Computed values

Compound & Space group & System & Functional & Theoretical bandgap [eV] & measured \\
\hline
Y2Zr2S7 & Fd-3m & - & MS0 & 1.26 & - \\
vanadium molybdenum silicide (V$_{2}$MoSi$_{2}$) & P4/mbm & with the lattice vectors of Ta$_{2}$MoSi$_{2}$ & BEEF-vdW & 0.00 & - \\
NiAg2CuO4 & P2/m & +1% biaxial strain in the (001) plane & PBEsol+DMFT & 0.00 & - \\
Ge$_{3}$OTi$_{4}$ & Cmmm & - & HSE12s & 0.00 & - \\
intermetallic FeCoIn & I4mm & - & DFT (PBEsol) & 0.00 & - \\
cadmium magnesium sulfide (CdMgS$_{2}$) & I$\bar{4}$2d & with the lattice vectors of PbMgS$_{2}$ & SCAN & 1.92 & - \\
MoTiSSe3 & Pm & - & TM & 0.00 & - \\
N$_{6}$SiW$_{5}$ & P3m1 & - & hybrid DFT (HSE06) & 0.00 & - \\
intermetallic Ta$_{3}$PdAu$_{2}$ & P4/mmm & with the lattice vectors of Ta$_{3}$PdPt$_{2}$ & SOGGA11 & 0.00 & - \\
BrRhTe & R3m & - & hybrid DFT (HSE06) & 1.29 & - \\
AlAsIn$_{4}$P$_{3}$Sb & P1 & - & hybrid DFT (HSE06) & 0.85 & - \\
As$_{3}$Ga$_{2}$In$_{3}$P$_{2}$ & Imm2 & (010) in-plane biaxial strain of -3.6%, no out-of-plane cell relaxation & hybrid DFT (HSE06) & 1.33 & - \\
C$_{7}$H$_{12}$Cl$_{6}$N$_{6}$O$_{6}$ & C2 & 1 GPa & r²SCAN0 & 6.37 & - \\
MgGeTeO6 & P312 & - & hybrid DFT (HSE06) & 4.67 & - \\
C$_{10}$H$_{2}$CuF$_{12}$O$_{4}$ & P$\bar{1}$ & 2 GPa & DFT (LDA) & 0.74 & - \\
AlAuGeSe$_{4}$ & I$\bar{4}$ & with the lattice vectors of AuAlSiSe$_{4}$ & MS2 & 1.26 & - \\
lanthanum aluminum selenide (LaAlSe$_{2}$) & Cm & - & GW (G0W0@r²SCAN) & 1.09 & - \\
AlBN$_{4}$Sc$_{2}$ & Pm & with the lattice vectors of Ga$_{2}$AlBN$_{4}$ & hybrid DFT (HSE06) & 3.19 & - \\
C$_{3}$Ge$_{2}$Sn$_{3}$ & Pm & +1.5% axial strain in the [100] direction & hybrid DFT (HSE06) & 0.00 & - \\
VCu5 & Cmmm & - & DFT (PBEsol) & 0.00 & - \\
intermetallic Nb$_{3}$Ru & Pm$\bar{3}$n & +0.5% axial strain in the [111] direction & DFT (PBEsol) & 0.00 & - \\
NiPdIn2 & Pmmm & P4/mmm order & DFT (r2SCAN) & 0.00 & - \\
Hf2Ru2SiGe3 & Amm2 & on the lattice of Hf2Ni2SiGe3 & DFT (r2SCAN) & 0.00 & - \\
NbRu4Al3 & I41/amd & - & DFT (PBEsol) & 0.00 & - \\
niobium germanide (Nb$_{2}$Ge) & I4/mcm & - & HSEsol & 0.00 & Nb2Ge (phase not stated): band gap 0 eV (a metal, no gap) \\
Ag2AsOF5 & Imm2 & -1% biaxial strain in the (001) plane & DFT (PBEsol) & 1.19 & - \\
C4H20Cl6Ir2O6 & P-1 & +1.6% biaxial strain in the (001) plane, other dimensions held & r²SCANh & 3.39 & - \\
SiTe$_{2}$ & P6$_{3}$/mmc & - & LDA+SOC & 0.00 & - \\
C6H2B2Cl2Se4 & P-1 & - & rVV10 & 2.67 & - \\
niobium tin telluride (Nb$_{2}$Sn$_{3}$Te$_{10}$) & C2/m & - & HISS & 0.00 & - \\
K3LuH2F4 & C2/m & - & hybrid DFT (HSE06) & 5.54 & - \\
Ag2Zn2AlGaSe6 & P1 & -1.5% uniaxial strain along [010] & HISS & 1.72 & - \\